Computed values

According to SevenNet-0 (machine-learned potential), CoNiSi4 in No. 166 has a formation enthalpy of -0.44 eV per atom.